Simulation summary

We ran PBE on Y4Sc2InGaN8 (Cm) ((001) biaxial strain, ε_∥ = -3.6%, ε_⊥ = 0) and found that its theoretical lowest direct band-gap energy E_dir is 0.667 eV. When YNbN2S (P-6m2) (+1% uniaxial deformation along [0001], cell otherwise fixed) is calculated with PBE, the theoretical lowest direct band-gap energy E_dir is 0.393 eV. We ran r²SCAN+rVV10 on nickel phosphorus triselenide (R3) and found that its theoretical lowest direct band-gap energy E_dir is 1.258 eV. Experiment gives NiPSe3 (C2/m) an optical gap of 1.2 eV. When InAl2F9 (P4/mmm) (3 GPa) is calculated with PBE, the theoretical lowest direct band-gap energy E_dir is 5.570 eV.